Crystal & Case & Method & Remark & Initial-state energy EIS referenced to the isolated neutral passivated dangling bond and HCl(g) [eV] & Relative energy of the transition structure (zero: neutral passivated defect alone + gaseous HCl) [eV] & Energy of the final configuration relative to an isolated uncharged passivated centre and one HCl molecule in vacuum [eV] & Asymptotic reaction energy (separated reactants to separated products) [eV] \\
\hline
near-interface Si dangling bond with three C neighbours in SiO2 on the polar 4H-SiC surfaces & 0.8 Å into the 4H-SiC from interface 1, the Si face, (0001), of 4H-SiC against SiO2, total charge 0, reaction: Si-H + HCl → Si-Cl + H2 & RPBE & one path at one site in one model; not checked against measurements & 1.31 & 2.61 & 1.5 & 1.15 \\